{"formula": "amorphous HfO2 with 6.7 OH per nm², carrying the product of Mo(cht)(CO)3 → Mo(cht)(CO)2* + CO", "case": "H2 adsorbed, 1.19 nm² cell", "xc": "rev-vdW-DF2//r²SCAN+rVV10", "remark": "not checked against measurements; one patch of a glass that a learned potential made; the precursor's own reaction is doubtful; the reference surface relaxed to a lower form", "E_ads of the molecule (negative = bound) [eV]": -0.10}
{"formula": "α-cristobalite SiO2(101) surface with 4.9 Si-H groups per nm²", "case": "reaction Si-H* + Ru(PhEt)(Et-chd) → Si-Ru(Et-chd)(PhEt·H)* (Ru(PhEt)(Et-chd) = (1-ethyl-1,4-cyclohexadiene)(ethylbenzene)ruthenium), 1.63 nm² supercell, gas pressure 10 Pa", "xc": "transition-state theory on HSE06-D3(BJ)//r²SCAN+rVV10", "remark": "r2SCAN+rVV10 missed its lab check on sticking probabilities; a lower path may exist; the path runs on past a lower product; the product can fall back, so it assumes a further step that takes 1 s; with estimated vibrations", "log10 of net reaction events per site per second at 150 °C, disregarding competing reactions": -17.9, "log10 of net reaction events per site per second at 250 °C, disregarding competing reactions": -17.1, "log10 of net reaction events per site per second at 350 °C, disregarding competing reactions": -16.5, "log10 of net reaction events per site per second at 450 °C, disregarding competing reactions": -16.1}
{"formula": "clean TiN(100)", "case": "reaction MoCl5 → MoCl4* + Cl* at a full inhibitor layer of acetone (bound by acetone → C3H5O* + ½ H2; 3.4 per nm²), less one molecule per cell,, 1.78 nm² supercell, gas pressure 10 Pa", "xc": "transition-state theory on optB88-vdW//r²SCAN+rVV10", "remark": "not checked against measurements; from a constrained structure, not a true saddle; the product can fall back, so it assumes a further step that takes 1 s; with estimated vibrations", "log10 of net reaction events per site per second at 250 °C, disregarding competing reactions": -6.6, "log10 of net reaction events per site per second at 400 °C, disregarding competing reactions": -5.0, "log10 of net reaction events per site per second at 550 °C, disregarding competing reactions": -4.0}
{"formula": "Ru (0001), bare", "case": "tetrakis(ethylmethylamido)hafnium adsorbed on a full inhibitor layer of pyridine (bound by pyridine → pyridine*; 2.5 per nm²), 1.57 nm² of surface per supercell", "xc": "r²SCAN+rVV10", "remark": "not checked against measurements", "E_ads of the molecule (negative = bound) [eV]": -1.06}